Calculated properties

Compound	Symmetry	Method	Enthalpy of formation [eV per atom]
Li2O2Pd	#71	DFT-r2SCAN	-1.50
B6K	#221	DFT-r2SCAN	-0.08
Nb4O5	P42/nmc	BEEF-vdW	-2.13
FeNi4S4	#99	DFT-r2SCAN	-0.32